## Ge–Si bond cleavage by aqueous HF₂⁻ in Ge(OSiH₃)₂(SiH₃)-SiH₃ (a cluster model of SiGe beneath its native oxide), 3 additional explicit water molecules, 1 M etchant, associative mechanism
ωB97M-V/SMD//B3LYP-D4 results
remark: this method missed its lab check
electronic energy change on forming the reactant complex from the isolated reactants: -40.8 kJ/mol
ΔE_elec of the first intermediate (adduct) vs. separated reactants: -38.9 kJ/mol
electronic energy of the post-cleavage intermediate Int2 (new ligand on the central atom) relative to the separated-reactant asymptote: 73.6 kJ/mol
electronic energy ΔE of the product complex referenced to the free reactants: -97.6 kJ/mol

## HF₂⁻ attack on a GeF₃-OGe(OH)₃ cluster representing GeO₂ with Ge–O bond rupture in aqueous medium, 3 additional explicit water molecules, 1 M etchant, associative mechanism
ωB97M-V/SMD//B3LYP-D4 results
remark: this method missed its lab check
electronic energy change on forming the reactant complex from the isolated reactants: -52.4 kJ/mol
ΔE_elec of the first intermediate (adduct) vs. separated reactants: -137.2 kJ/mol
second-transition-state electronic energy ΔE measured from the isolated reactants (Ge–O bond making): -124.5 kJ/mol
electronic energy of the adduct intermediate IM2 with respect to the separated reactants: -166.1 kJ/mol
electronic energy of the third transition state relative to the separated reactants (Ge-O breaks and 3 H transfers): -121.8 kJ/mol
electronic energy ΔE of the product complex referenced to the free reactants: -189.0 kJ/mol